Simulation summary

B3LYP run on Al1 Re2 (No. 139) finished: enthalpy of formation = -0.36 eV/atom
PBEsol run on alpha-tantalum hemicarbide (No. 164) finished: enthalpy of formation = -0.66 eV/atom; vs experiment: formation enthalpy = -197.5 kJ/mol, or -0.6823 eV/atom (298 K)
PBEsol run on monticellite (calcium magnesium orthosilicate) finished: enthalpy of formation = -3.03 eV/atom; vs experiment: formation enthalpy = -2261.9 kJ/mol (298 K)
optB88-vdW run on Cd1 Ge2 Na2 S6 (No. 9) finished: enthalpy of formation = -0.74 eV/atom